Simulation summary

Within rev-vdW-DF2, CaRhAg (space group Imma, no. 74) (remark: doubtful: it includes the strain energy of another functional's geometry) is found to have an E_form of -0.3 eV atom⁻¹.
Within RPA@r²SCAN, AuCu (space group Pm-3m) is found to have an E_form of -0.1 eV atom⁻¹. Experiment gives AuCu (AuCu I, P4/mmm) a formation enthalpy of -17.9 kJ/mol (298 K).
ordered Ba2SiSe0.5S3.5 (space group P1, no. 1) was studied in SCAN (remark: doubtful: it includes the strain energy of another functional's geometry), where its E_form equals -1.9 eV atom⁻¹.
NbSi2C3 (space group P6_3mc, no. 186) was studied in HSE06 hybrid DFT, where its E_form equals 0.0 eV atom⁻¹.
Within DFT (PBEsol), YLu3Sb2S2 (space group Cm, no. 8) is found to have an E_form of -1.5 eV atom⁻¹.
Within rev-vdW-DF2, MoV2B6 (space group P6/mmm, no. 191) (remark: doubtful: it includes the strain energy of another functional's geometry) is found to have an E_form of -0.6 eV atom⁻¹.
Within r²SCAN-L, Ti5NbRh2 (space group P-4m2) is found to have an E_form of -0.4 eV atom⁻¹.
Within DFT-LDA, ZrTiCSe (space group P-6m2, no. 187) (remark: doubtful: it includes the strain energy of another functional's geometry) is found to have an E_form of -1.2 eV atom⁻¹.
Within DFT-LDA, ordered Sn0.5SiGe1.5N4 (space group Pm, no. 6) is found to have an E_form of -0.7 eV atom⁻¹.
Be2Mg3Se5 (space group R3m, no. 160) was studied in r2SCAN meta-GGA, where its E_form equals -1.2 eV atom⁻¹.
Within AM05, Ga6P2AsSb3 (space group P3m1, no. 156) is found to have an E_form of -0.2 eV atom⁻¹.
GaB4AsP3Sb (space group P1) was studied in DFT (PBEsol), where its E_form equals -0.1 eV atom⁻¹.
Within BEEF-vdW, TiV3NiZn (space group I4/mmm) is found to have an E_form of -0.1 eV atom⁻¹.
Within GAM, ordered CdGe0.5Si0.5N2 (space group I-4, no. 82) is found to have an E_form of 0.0 eV atom⁻¹.
Within PET-OMAD-S (machine-learned potential), SrCa4CdSe6 (space group C2/m, no. 12) is found to have an E_form of -1.8 eV atom⁻¹.
Within HSE06 hybrid DFT, CaPd5Si (space group P4/mmm, no. 123) (remark: doubtful: it includes the strain energy of another functional's geometry) is found to have an E_form of -0.8 eV atom⁻¹.